Simulation summary

MgSc2Au2 [P4/mbm], (100) surface, 7.6 Å film | BLYP (remark: doubtful: it includes the strain energy of another functional's geometry) | surface energy: 1.28 J/m²
(001) RuPt2 surface [I4/mmm], thickness t = 17.5 Å | HISS (remark: doubtful: it includes the strain energy of another functional's geometry) | surface energy: 1.98 J/m²
(11-20) MgCdSTe surface [R3m], thickness t = 6.5 Å | r²SCAN+D3(BJ)-ATM | surface energy: 0.46 J/m²
(010) Sn3Si6C surface [Imm2], thickness t = 5.9 Å | optB86b-vdW (remark: doubtful: it includes the strain energy of another functional's geometry) | surface energy: 1.08 J/m²